Cr2Se2BrCl [Pmm2] by r²SCAN+rVV10 (remark: the magnetic order is undecided) → total magnetic moment per atom 1.00 μB per atom
Li2MgI4 [I-42m] by r²SCAN+rVV10 → total magnetic moment per atom 0.00 μB per atom
NaBa3SbO6 [R-3c] by r²SCAN → total magnetic moment per atom 0.00 μB per atom
CsIrS2 [P-3m1] by PBE → total magnetic moment per atom 0.00 μB per atom
CaGa2Br5Cl [P1] by r²SCAN+rVV10 → total magnetic moment per atom 0.00 μB per atom
BaCu2As2 [P-3m1] by r²SCAN → total magnetic moment per atom 0.00 μB per atom
GeLa<sub>2</sub>Se<sub>2</sub>Sr [I4mm] by r²SCAN+rVV10 → total magnetic moment per atom 0.00 μB per atom
As<sub>7</sub>Cl<sub>2</sub>Ga<sub>9</sub>S<sub>2</sub> [Cmc2<sub>1</sub>] by vdW-DF3-opt2 → total magnetic moment per atom 0.00 μB per atom
Al<sub>4</sub>AuPt [R-3m] by r²SCAN → total magnetic moment per atom 0.00 μB per atom
layered perovskite MoO<sub>4</sub>Sr<sub>2</sub> [I4/mmm] by r²SCAN → total magnetic moment per atom 0.00 μB per atom
F<sub>4</sub>PbTl<sub>2</sub> [I4/mmm] by r²SCAN+rVV10 → total magnetic moment per atom 0.00 μB per atom
Fe<sub>8</sub>LiZr<sub>3</sub> [P-4m2] by r²SCAN → total magnetic moment per atom 1.21 μB per atom
Ag<sub>5</sub>InLi<sub>2</sub> [P4/mmm] by r²SCAN → total magnetic moment per atom 0.00 μB per atom
BaO<sub>3</sub>Ti [Cmc2<sub>1</sub>] by r²SCAN → total magnetic moment per atom 0.00 μB per atom
As<sub>2</sub>BaSr [P6<sub>3</sub>/mmc] by r²SCAN+rVV10 → total magnetic moment per atom 0.00 μB per atom
ClMoNa<sub>3</sub>O<sub>4</sub> [P4/nmm] by r²SCAN → total magnetic moment per atom 0.00 μB per atom